Within r²SCAN, the point defect V_Nb^{0} (site 2 of 5) in TiNb14Al (P4/mmm) (32-atom cell) is found to have a density of states N(E) averaged over approximately EF ± 0.4 eV of 1.044 states/eV per atom. Mo (Im-3m) was studied in PBEsol, where its density of states N(E) averaged over approximately EF ± 0.4 eV equals 0.681 states/eV per atom. Within BEEF-vdW, the point defect Ru_Cu^{0} in NbRu2Cu (P4/mmm) (32-atom cell) is found to have a density of states N(E) averaged over approximately EF ± 0.4 eV of 0.912 states/eV per atom. The point defect Lu_Y (5-fold site) in Y5Ir3 (Cc) (1 in 20) was studied in SOGGA11, where its density of states N(E) averaged over approximately EF ± 0.4 eV equals 0.699 states/eV per atom. Ca2Sc2Sb2P (I4/mmm) was studied in r²SCAN+D3(BJ), where its density of states N(E) averaged over approximately EF ± 0.4 eV equals 0.622 states/eV per atom. The point defect Al_Pt (12-fold site) in SrPt3P (C2/m) (1 in 18) was studied in r²SCAN+SOC, where its density of states N(E) averaged over approximately EF ± 0.4 eV equals 0.383 states/eV per atom. The point defect V_P^{0} (next to 5 Re) in Re3P4 (P-1) (35-atom cell) was studied in TM, where its density of states N(E) averaged over approximately EF ± 0.4 eV equals 0.438 states/eV per atom. The point defect Rh_Co (site 2 of 3) in Ir2Co5 (R-3m) (20% Rh) was studied in MS-PBEl, where its density of states N(E) averaged over approximately EF ± 0.4 eV equals 1.062 states/eV per atom, its spin polarisation near the Fermi level equals -32.77 %, its total spin moment ms of the cell equals 9.235 μ_B and its maximum local spin moment equals 2.037 μ_B. Ag6ZnGa5 (C2/m) was studied in LDA, where its density of states N(E) averaged over approximately EF ± 0.4 eV equals 0.323 states/eV per atom. Within r²SCAN+SOC, the point defect Bi_Sn (site 1 of 3) in Ba2CuZn3Sn4 (C222) (1 in 12) is found to have a density of states N(E) averaged over approximately EF ± 0.4 eV of 0.315 states/eV per atom. The point defect Ca_Pd^{0} (site 2 of 2) in CaYPd6 (P-6m2) (24-atom cell) was studied in r²SCAN, where its density of states N(E) averaged over approximately EF ± 0.4 eV equals 0.326 states/eV per atom. The point defect P_C in Nb3Mo3CN5 (P3m1) (1 in 4) was studied in PBEsol, where its density of states N(E) averaged over approximately EF ± 0.4 eV equals 0.440 states/eV per atom. Within LDA, the point defect Sr_Ba in BaAu4Bi (F-43m) (25% Sr) is found to have a density of states N(E) averaged over approximately EF ± 0.4 eV of 0.345 states/eV per atom. Within TM, the point defect Pb_Bi in Mg2InBi (P4/mmm) (1 in 8) is found to have a density of states N(E) averaged over approximately EF ± 0.4 eV of 0.406 states/eV per atom. Within optB88-vdW, a neutral Bi interstitial in PdSn6Bi2 (P31m) (27-atom cell) is found to have a density of states N(E) averaged over approximately EF ± 0.4 eV of 0.475 states/eV per atom. The point defect Ag_Cu in CuSbF6 (cuprous hexafluoroantimonate) (P-31c) (1 in 6) was studied in r²SCAN+D4, where its density of states N(E) averaged over approximately EF ± 0.4 eV equals 0.480 states/eV per atom. Mg substituting for Sb in Cu3SbSe4 (I-42m) (1 in 4) was studied in r²SCAN+D3(BJ), where its density of states N(E) averaged over approximately EF ± 0.4 eV equals 0.445 states/eV per atom. Within PBEsol, the point defect Hg_Zn in Mg3Sc2Au2Zn (P-4m2) (1 in 4) is found to have a density of states N(E) averaged over approximately EF ± 0.4 eV of 0.492 states/eV per atom. Within WC, the point defect Gd_Nb in NbO (niobium(II) oxide) (Pm-3m) (1 in 12) is found to have a density of states N(E) averaged over approximately EF ± 0.4 eV of 0.354 states/eV per atom, a spin polarisation near the Fermi level of -2.99 %, a total spin moment ms of the cell of 6.891 μ_B and a maximum local spin moment of 6.873 μ_B. Y2GaGe2 (C2/m) was studied in optPBE-vdW, where its density of states N(E) averaged over approximately EF ± 0.4 eV equals 0.483 states/eV per atom. Within r²SCAN+SOC, Sr3Zn2Sn2 (Immm) is found to have a density of states N(E) averaged over approximately EF ± 0.4 eV of 0.442 states/eV per atom. Within PBEsol, a neutral O interstitial in AgIn2 (Fm-3m) (24-atom cell) is found to have a density of states N(E) averaged over approximately EF ± 0.4 eV of 0.346 states/eV per atom. Within mTASK, the point defect V_Ti^{0} (next to 1 N and 2 O) in Ti8N4O (P-4m2) (26-atom cell) is found to have a density of states N(E) averaged over approximately EF ± 0.4 eV of 0.504 states/eV per atom. Within r²SCAN+rVV10, the point defect V_Se^{0} (site 2 of 4) in Pt5SSe4Te5 (P3m1) (45-atom cell) is found to have a density of states N(E) averaged over approximately EF ± 0.4 eV of 0.326 states/eV per atom.